First-principles data

pristine Ru(0001), reaction HfCp2Cl2 → Hf(C5H5)2Cl* + Cl* (HfCp2Cl2 = dichlorobis(cyclopentadienyl)hafnium) at a full inhibitor layer of acetylacetone (enol) (bound by Hacac → C5H7O2* + ½ H2; 2.5 per nm²), 1.57 nm² slab cell, gas phase at 10 Pa
functional: transition-state theory on rev-vdW-DF2//r2SCAN+rVV10
remark: not checked against measurements; from a constrained structure, not a true saddle; the inhibitors move aside, over an unknown barrier; the top may be a constrained point on the way into the layer; with estimated vibrations
log10 of the first-order rate constant for reaction of the adsorbed species, in s⁻¹, at 250 °C: 3.4

amorphous HfO2 with 6.7 OH/nm², reaction O-[C6H15Si]* + Hf(NMe2)4 → O-Hf(NMe2)3* + [C6H15Si]NMe2 (Hf(NMe2)4 = tetrakis(dimethylamido)hafnium) at a full inhibitor layer of butyl(dimethylamino)dimethylsilane (bound by SiMe2(nBu)(NMe2) + H* → SiC6H15* + C2H7N; 2.5 per nm²), 1.19 nm² slab cell, gas phase at 10 Pa
functional: transition-state theory on ωB97M-V//r2SCAN+rVV10
remark: not checked against measurements; from a constrained structure, not a true saddle; one patch of a glass that a learned potential made; with estimated vibrations
log10 of the first-order rate constant for reaction of the adsorbed species, in s⁻¹, at 250 °C: -32.0